Simulation summary

Calculations on Be_{Ga}–Ca_{Ga} in wurtzite gallium mononitride (global-minimum configuration found for each charge state) with HSE06 hybrid DFT (remark: the pair may not be bound; not checked against measurements) yield a change in formation energy at a hydrostatic volume change of -1.5% (charge -2, Fermi level at the valence band top) of 88 meV, a change in formation energy at a hydrostatic volume change of +1.5% (charge -2, Fermi level at the valence band top) of -95 meV, a change in formation energy at -2% biaxial strain in the (001) plane (charge -2, Fermi level at the valence band top) of 101 meV, a change in formation energy at +2% biaxial strain in the (001) plane (charge -2, Fermi level at the valence band top) of -505 meV, a change in formation energy at -1% strain under uniaxial stress along [100] in the most favourable orientation (charge -2, Fermi level at the valence band top) of -64 meV and a change in formation energy at +1% strain under uniaxial stress along [100] in the most favourable orientation (charge -2, Fermi level at the valence band top) of -113 meV.